ScNi5 (#65)
functional: GGA-PBEsol
net magnetic moment μ: 0.16 μB/atom